Calculated properties

Calculations on a (001) film of NiSi (about 9 Å thick, with Fe for the outermost Ni) with r2SCAN yield an average DOS within approximately ±0.2 eV of the Fermi level of 0.383 states/eV per atom, a spin polarisation near the Fermi level of -6.59 % and a maximum spin magnetic moment on a single atom of 1.583 μB.

With r2SCAN, we obtain for PdNiGe₂ (Pmc2₁, orthorhombic) an average DOS within approximately ±0.2 eV of the Fermi level of 0.240 states/eV per atom.

Calculations on the (11-20) facet of La₂CoNi (R3m, rhombohedral) (6.0-Å-thick slab) with PBEsol (remark: doubtful: the cell's symmetry or starting geometry may have kept it from a lower structure) yield an average DOS within approximately ±0.2 eV of the Fermi level of 1.079 states/eV per atom.

Calculations on the (11-20) facet of hexagonal WN (P-6m2, hexagonal) (8.6-Å-thick slab) with PBE yield an average DOS within approximately ±0.2 eV of the Fermi level of 0.539 states/eV per atom.

With AM05, we obtain for the (0 0 1) facet of Au₂Ni₃Sn₂ (C2/m, monoclinic) (10.0-Å-thick slab) an average DOS within approximately ±0.2 eV of the Fermi level of 0.746 states/eV per atom.

With PBE+D3(BJ), we obtain for a two-dimensional crystal of HfTaSe₄ (P2/m, monoclinic) (N = 2 layers) an average DOS within approximately ±0.2 eV of the Fermi level of 0.387 states/eV per atom.

With PBE, we obtain for the (10-10) surface of PdTe2 (P-3m1) (7.1 Å film) an average DOS within approximately ±0.2 eV of the Fermi level of 0.253 states/eV per atom.

With PBEsol, we obtain for the (1 0 0) facet of WP₂ (C2/m, monoclinic) (14.8-Å-thick slab) an average DOS within approximately ±0.2 eV of the Fermi level of 0.419 states/eV per atom.

Calculations on the (110) surface of RhPt (P4/mmm) (7.7 Å film) with PBEsol yield an average DOS within approximately ±0.2 eV of the Fermi level of 1.640 states/eV per atom.

With PBE, we obtain for the (1 1 0) facet of ordered Ba₀.₅Ca₀.₅Si₂ (C222₁, orthorhombic) (13.0-Å-thick slab) an average DOS within approximately ±0.2 eV of the Fermi level of 0.333 states/eV per atom.

Calculations on MoGeC₂ (P3m1, trigonal) with r2SCAN yield an average DOS within approximately ±0.2 eV of the Fermi level of 0.412 states/eV per atom.

With PBE+D3(BJ), we obtain for a two-dimensional crystal of SrZrTe₆ (Amm2, orthorhombic) (number of layers: 1) an average DOS within approximately ±0.2 eV of the Fermi level of 0.356 states/eV per atom.

Calculations on a two-dimensional crystal of CoMoS₂Se₂ (Cm, monoclinic) (N = 2 layers) with LDA yield an average DOS within approximately ±0.2 eV of the Fermi level of 0.706 states/eV per atom.

Calculations on the (1 0 0) facet of Pd₂Ni₅ (C2/m, monoclinic) (8.0-Å-thick slab) with LDA yield an average DOS within approximately ±0.2 eV of the Fermi level of 1.832 states/eV per atom, a spin polarisation near the Fermi level of -78.39 % and a maximum spin magnetic moment on a single atom of 0.818 μB.

With PBEsol, we obtain for the (1 1 0) facet of CsCl-type IrAl (14.8-Å-thick slab) an average DOS within approximately ±0.2 eV of the Fermi level of 0.268 states/eV per atom.

Calculations on the (0 0 1) facet of MoAlB MAB phase (7.7-Å-thick slab) with MS2 yield an average DOS within approximately ±0.2 eV of the Fermi level of 0.471 states/eV per atom.

With PBE, we obtain for the (001) surface of rock-salt HfN (Fm-3m) (6.8 Å film) an average DOS within approximately ±0.2 eV of the Fermi level of 0.326 states/eV per atom.

With LDA, we obtain for the (001) surface of In (I4/mmm) (9.0 Å film) an average DOS within approximately ±0.2 eV of the Fermi level of 0.496 states/eV per atom.

With PBE, we obtain for the (010) surface of FeSb2 (Pnnm) (9.6 Å film) (remark: doubtful) an average DOS within approximately ±0.2 eV of the Fermi level of 0.864 states/eV per atom.

With PBE, we obtain for a (001) slab of RhCo (~8 Å thick ({10-11} of the parent hexagonal lattice), outermost Co replaced by Pt) an average DOS within approximately ±0.2 eV of the Fermi level of 1.319 states/eV per atom, a spin polarisation near the Fermi level of -8.69 % and a maximum spin magnetic moment on a single atom of 1.875 μB.

Calculations on the (0001) facet of Ru (10.7-Å-thick slab) with LDA yield an average DOS within approximately ±0.2 eV of the Fermi level of 1.125 states/eV per atom.

Calculations on a (001) slab of MgCuAl₂ (~14 Å thick, outermost Al replaced by Cd) with r2SCAN yield an average DOS within approximately ±0.2 eV of the Fermi level of 0.372 states/eV per atom.

Calculations on Ba2Bi3 (Immm) with PBEsol yield an average DOS within approximately ±0.2 eV of the Fermi level of 0.446 states/eV per atom.

With r2SCAN, we obtain for the (1 0 0) facet of D022 VAl₃ (5.7-Å-thick slab) an average DOS within approximately ±0.2 eV of the Fermi level of 0.556 states/eV per atom.

With PBEsol, we obtain for the (10-10) surface of NiZnSn2 (P-3m1) (14.4 Å film) an average DOS within approximately ±0.2 eV of the Fermi level of 0.437 states/eV per atom.

Calculations on the (1 0 1) facet of Hf₂Ge (I4/mcm, tetragonal) (8.2-Å-thick slab) with PBEsol yield an average DOS within approximately ±0.2 eV of the Fermi level of 0.721 states/eV per atom.

Calculations on the (11-20) facet of ordered Ta₀.₅Nb₀.₅C (P-6m2, hexagonal) (4.5-Å-thick slab) with PBEsol yield an average DOS within approximately ±0.2 eV of the Fermi level of 0.634 states/eV per atom.

Calculations on BeCoNiGe (F-43m, cubic) with PBE yield an average DOS within approximately ±0.2 eV of the Fermi level of 0.584 states/eV per atom, a ⟨v_F⟩ of 3.968 10⁵ m/s, a spin polarisation near the Fermi level of -20.27 % and a maximum spin magnetic moment on a single atom of 0.586 μB.

With PBEsol, we obtain for the (1 0 0) facet of Co₂C (Pnnm, orthorhombic) (4.3-Å-thick slab) an average DOS within approximately ±0.2 eV of the Fermi level of 1.223 states/eV per atom, a spin polarisation near the Fermi level of -57.21 % and a maximum spin magnetic moment on a single atom of 0.904 μB.

Calculations on Hf3CN2 (Immm) with PBEsol yield an average DOS within approximately ±0.2 eV of the Fermi level of 0.256 states/eV per atom.

With r2SCAN, we obtain for Ni₂InBi (Pmn2₁, orthorhombic) an average DOS within approximately ±0.2 eV of the Fermi level of 0.633 states/eV per atom.

Calculations on the (1 0 0) facet of ScCuP₂ (P4/nmm, tetragonal) (3.6-Å-thick slab) with PBE yield an average DOS within approximately ±0.2 eV of the Fermi level of 0.287 states/eV per atom.